- amorphous InGaZnO4 surface with 6.9 OH groups per square nanometer, reaction O-H* + SiHCl3 → O-SiHCl2* + HCl (first ligand exchange), 1.16 nm² supercell: transition-state theory on HSE06-D3(BJ)//r²SCAN+rVV10 (remark: r2SCAN+rVV10 missed its lab check on barriers; a higher saddle may lie on the way; one patch of a glass that a learned potential made) log10 of the rate of crossing the barrier in s⁻¹ (from the gas at 1 Torr, per free site, 300 °C) 3.8, log10 of the rate of crossing the barrier in s⁻¹ (from the gas at 1 Torr, per free site, 400 °C) 3.4
- hexagonal MoC (molybdenum monocarbide) (space group P-6m2, #187), Ta_i: r2SCAN (remark: not checked against measurements; it pushes an atom of Mo off its site) solution energy (against bulk Ta) 8.38 eV
- Ge–Ge bond cleavage in GeH(GeH3)2-GeH3 (Ge cluster model) by H2O, assisted by H3PO4, in aqueous solution, explicit solvation +3 H2O, 1 M etchant, an alternative to the best path found, dissociative: ωB97M-V/SMD//B3LYP-D4 (remark: this method missed its lab check; rough, as a constrained structure stands in for a saddle; ωB97M-V's barriers for Ge and SiGe are far above those from measured etch rates) Gibbs energy barrier at 25 °C (largest rise from the reactants or any minimum reached first) 187.2 kJ/mol
- InSb(110) clean surface, reaction Ga(C2H5)3(g) → Ga(C2H5)2* + C2H5* (dissociative adsorption; Ga(C2H5)2 goes to the Sb atom and C2H5 to the In atom) at two bonded surface atoms (bare In and bare Sb), 1.80 nm² surface cell: rev-vdW-DF2//r²SCAN+rVV10 (remark: r2SCAN+rVV10 missed its lab check on barriers) activation barrier (from the adsorbed state) 0.30 eV, transition-state energy (relative to the separated reactants) -0.41 eV, reverse barrier 0.45 eV, overall barrier (largest rise from any state to a later one) 0.30 eV
- MgCp2 adsorbed on bare hexagonal La2O3(0001), 0.83 intact molecules per nm²: rev-vdW-DF2//r²SCAN+rVV10 (remark: not checked against measurements; partly dissociated, with a bond stretched by over 18%) adsorption energy (negative if bound) -1.07 eV
- P on Si's site with added H near the interface of HfO2/SiO2 on Si(001), 7.2 Å into the Si from interface 1, the upper (001) face of Si against SiO2: HSE06 (remark: one site in one model; the passivant doesn't stay bonded at the defect; not checked against measurements) binding energy (positive if bound) relative to interstitial H 6.5 Å into the Si (Fermi level at the VBM of Si) -0.33 eV, binding energy (positive if bound) relative to interstitial H 6.5 Å into the Si (Fermi level at mid-gap of Si) 0.20 eV, binding energy (positive if bound) relative to interstitial H 6.5 Å into the Si (Fermi level at the CBM of Si) 0.65 eV
- InP (F-43m) with Hg on 3.12% of the In sites (6.1×10²⁰ cm⁻³), periodic array of neutral dopants, at the undoped r2SCAN+rVV10 lattice, no spin-orbit coupling: TASK on r²SCAN geometries (remark: the same calculation in HSE06 missed its lab check) rise of the absorption edge (undoped host with as many holes in rigid bands) 0.329 eV, optical effective mass (undoped host with as many holes in rigid bands) 0.497 m_e, unscreened plasma energy (undoped host with as many holes in rigid bands) 1.30 eV
- orthorhombic Hf0.5Zr0.5O2(100) slab supported on non-crystalline SiO2, Zr atom (bonded to 1 H at 2.00 Å and 6 O at 2.05 to 2.21 Å; bonded to the added H; 1.6 Å into the orthorhombic Hf0.5Zr0.5O2 from the interface) at an O vacancy with added H (charge +1; 0.8 Å into the orthorhombic Hf0.5Zr0.5O2 from the interface) in a stack: PBEsol ΔSCF on HSE06 geometries (remark: atoms' shifts narrowly missed their lab check; one small model of the interface; the alloy is an ordered stand-in) core-level Zr 3d binding-energy shift (relative to the mean line inside the orthorhombic Hf0.5Zr0.5O2 without the defect) 0.18 eV, initial-state part of the Zr 3d shift (relative to the mean line inside the orthorhombic Hf0.5Zr0.5O2 without the defect) 0.20 eV, final-state (screening) part of the Zr 3d shift (relative to the mean line inside the orthorhombic Hf0.5Zr0.5O2 without the defect) -0.02 eV
- amorphous 1:3:6 indium-gallium-zinc oxide, O atom (bonded to 1 Ga and 3 Zn; 3.36 Å from the defect) at interstitial H (charge -1; as H on metal; nearest metals Zn at 1.6 Å, Zn at 1.7 Å, Zn at 2.8 Å, Zn at 2.8 Å and Ga at 2.9 Å): r2SCAN (remark: not checked against measurements; a learned potential made the glass; usually not the lowest form at this charge; includes a lasting rearrangement of the glass; without the cell's charged background, about 0.2 eV higher per unit of positive charge; with the core hole its sign may differ) initial-state O 1s binding-energy shift (relative to its element's mean in the defect-free film) 0.38 eV, initial-state O 1s binding-energy shift (relative to the same atom without the defect) 0.28 eV
- otherwise clean GaAs(001)-c(4×4)α, reaction PH3(g) + Cl* → PH2* + HCl(g) (exchange with a surface group; the molecule's H atom bonds to the surface group's Cl atom, and the rest of the molecule stays on the surface) at a surface Ga atom, a neighbouring As bears H, the dimer is the middle one of its block, 1.28 nm² cell: HSE06-D3(BJ)//r²SCAN+rVV10 (remark: not checked against measurements; includes a rearrangement after desorption) desorption energy of the gaseous product -0.11 eV
- Ti-for-Mo substitution at the CSL interface of tetragonal MoSi2(110) and WC-type TaN(0001) (Ta-terminated), one impurity atom per 0.71 nm², near-coincidence match of 4:9 surface cells, in-plane rotation 0.1°, misfit accommodated by straining TaN 2.8% and 2.5%: RPBE (remark: the same calculation in r2SCAN missed its lab check; an idealized interface, with no sites tried inside the TaN; the conductor would break within itself first) Rice-Wang change in the work of separation per solute atom (negative if embrittling) (solute on the MoSi2 fracture surface) -0.40 eV
- clean Si(111)-2×2 adatom model, reaction Si3H8(g) → SiH(SiH3)2* + H* (dissociative adsorption; SiH(SiH3)2 goes to the Si adatom and H to the Si rest atom) at an adatom and the nearest rest atom (bare Si and bare Si), 1.54 nm² supercell: r²SCAN+rVV10 Si-Si distance at the transition state (a bond that the reaction forms) 2.66 Å, H-Si distance at the transition state (a bond that the reaction forms) 2.07 Å, Si-H distance at the transition state (a bond that the reaction breaks) 1.65 Å, lower bound on the transition state's imaginary frequency 413 cm-1
- wurtzite Al0.67Sc0.33N(0001) film sandwiched between Ti-terminated TiN(111) electrodes under short-circuit conditions, 8 cation planes thick, ordered alloy with zigzag chains of the rarer cation, rock-salt TiN strained to fit the film, abrupt single-domain model, with Al in place of all the outermost cations at its top interface: PBEsol on r²SCAN+rVV10 geometries (remark: not checked against measurements; the electrode is strained by up to 5.6%; such voltages were far off in lab checks, mostly with the wrong sign) built-in voltage (top electron barrier minus bottom, at zero displacement field) -0.02 V
- Co at the Σ9 symmetric tilt GB in fcc Rh with boundary plane (221) and tilt axis [1-10], replacing Rh, 1.15 solute atoms per nm²: LDA + Landauer transport (remark: the same calculation in r2SCAN missed its lab check on pure metals' clean boundaries; what a magnetic solute adds depends strongly on the functional; may not be converged) specific resistance of one spin channel alone (spin up) 0.799 fΩ m², specific resistance of one spin channel alone (spin down) 0.820 fΩ m²
- bixbyite indium oxide (space group Ia-3, #206), Zn_In-v_In complex, at In sites with 6 O neighbors (average 2.18 Å) and 6 O neighbors (average 2.19 Å), spin moment 2 μB in the 0 charge state and 1 μB in the -1 charge state: r2SCAN (remark: the carrier changes its orbital on the way; one vibration describes it poorly; such barriers missed their lab check, and real ones can be far lower) classical capture barrier from the configuration-coordinate curves (electron capture at charge 0) 0.10 eV
- gaseous Hf(CF3)Cl3, name: trichloro(trifluoromethyl)hafnium: binary-encounter-Bethe (BEB) theory on G0W0 levels//ωB97X-D3(BJ) (remark: not checked against measurements) total electron-impact ionization cross section at 12 eV 0.0230 Å², total electron-impact ionization cross section at 15 eV 1.37 Å², total electron-impact ionization cross section at 20 eV 5.32 Å², total electron-impact ionization cross section at 30 eV 11.3 Å², total electron-impact ionization cross section at 50 eV 16.5 Å², total electron-impact ionization cross section at 70 eV 18.0 Å²
- GaN (gallium nitride), Ca_Ga-v_Ga complex, N↑ − N↓ equivalent to 0 μB at q = 0 and 1 μB at q = -1: HSE06 mass-weighted displacement ΔQ between the charge states (0/-1) 2.21 amu^½ Å, largest displacement of an atom between the charge states (0/-1) 0.13 Å
- ligand substitution in aqueous medium ([Hf(OH)4(H2O)2] + C7H5NO4 ⇄ [Hf(C7H3NO4)(OH)2(H2O)2] + 2 H2O), ligand, in any protonation state: dipicolinate: r²SCAN-D4/SMD//B3LYP-D4 with no outer waters (remark: not checked against measurements, and ωB97M-V/SMD's mean absolute error on binding constants is 9.3 log units) log10 of the equilibrium constant at 25 °C 18.4
- tetragonal strontium titanate, Ir_Ti, spin-1/2 center with charge 0 and roughly C1 symmetry: DD-PBE0 on HSE06 geometries (remark: some of the distortion may be the host's own) net spin on all the Ir atoms 0.62 electrons, net spin on all the O atoms 0.37 electrons, net spin on all the Sr atoms 0.00 electrons, net spin on all the Ti atoms 0.00 electrons
- gaseous RhH(C2H4)(GeH3)Cp: ωB97X-D3(BJ) dipole moment 2.63 D
- magnesium aluminate spinel (space group Fd-3m, #227), Ru_i, Δμi = 0 for all elements, relative to the elemental phases: HSE06 (remark: a lower state may be missing; a hybrid suits this metal reservoir poorly; not checked against measurements) formation energy with Fermi level at valence band top (charge -1) 15.17 eV, formation energy with Fermi level at valence band top (charge -2) 21.72 eV
- MoO2Cl2 on an initially clean, non-crystalline HfO2 surface, 0.84 intact molecules per nm²: RPBE-D3//r²SCAN+rVV10 (remark: not checked against measurements; one small patch, and a learned potential made the glass) adsorption energy (negative if bound) -2.38 eV
- rock salt AlN with Hf on 2.08% of the cation sites and C on 2.08% of the anion sites, stress-free, one quasi-random Al47HfCN47 cell: LDA (remark: the same calculation in r2SCAN+rVV10 missed its lab check) energy relative to the wurtzite phase 196.6 meV per formula unit
- a-InGaO (In:Ga = 1:5), O atom (bonded to 1 In and 2 Ga; 3.67 Å from the defect) at an O vacancy holding two H (charge +2; as one H on metal and a hydroxyl; the missing O was bonded to 3 Ga; nearest metals Ga at 1.9 Å, Ga at 2.2 Å, Ga at 2.3 Å, In at 3.5 Å and Ga at 3.7 Å): r2SCAN (remark: such values missed their lab check; a learned potential made the glass) quadrupole coupling C_Q of ¹⁷O 5.34 MHz, field-gradient asymmetry η 0.23